First-principles data

## Rb$_{2}$FBr (P4/mbm, tetragonal), at 4 GPa
PBE results
remark: without LO-TO splitting
top zone-centre optical mode: 241 cm-1

## ordered Si$_{0.25}$Ge$_{0.75}$ (P$\bar{6}$m2, hexagonal), +2% uniaxial strain along [1-100], other dimensions held
Tersoff (force field) results
remark: without LO-TO splitting
top zone-centre optical mode: 490 cm-1

## ordered CdS$_{0.5}$Se$_{0.5}$ (P3m1, trigonal), -1.5% uniaxial strain along [0001]
PBE results
remark: without LO-TO splitting
top zone-centre optical mode: 251 cm-1

## HfZr2N3 (I4/mmm)
PET-OMat-S (machine-learned potential) results
remark: without LO-TO splitting
top zone-centre optical mode: 487 cm-1